Calculated properties

Within TASK, SnGe2C4Si (I-4) is found to have a photon energy at which the absorption coefficient reaches 10 μm⁻¹ of 4.481 eV, a power reflection coefficient at 589 nm of 21.59 %, a n(589 nm) of 2.736, a k (589 nm) of 0.000, a n(193 nm) of 4.006 and a k (193 nm) of 1.772. Within r²SCAN, Lu4 O14 Ti3 Zr1 (R-3m) is found to have a photon energy at which the absorption coefficient reaches 10 μm⁻¹ of 3.591 eV, a power reflection coefficient at 589 nm of 16.71 %, a n(589 nm) of 2.383, a k (589 nm) of 0.000, a n(193 nm) of 2.533 and a k (193 nm) of 0.724. Within TPSSh, Cd1 F8 H4 Sr1 (F222) is found to have a photon energy at which the absorption coefficient reaches 10 μm⁻¹ of 8.110 eV, a power reflection coefficient at 589 nm of 2.838 %, a n(589 nm) of 1.405, a k (589 nm) of 0.000, a n(193 nm) of 1.497 and a k (193 nm) of 0.000. The neutral helium interstitial (He_i) in rubidium rhodizonate (C2/m) (calculated in a cell of 28 atoms) was studied in LAK, where its photon energy at which the absorption coefficient reaches 10 μm⁻¹ equals 1.274 eV, its power reflection coefficient at 589 nm equals 42.27 %, its n(589 nm) equals 1.052, its k (589 nm) equals 1.754, its n(193 nm) equals 1.290 and its k (193 nm) equals 0.049.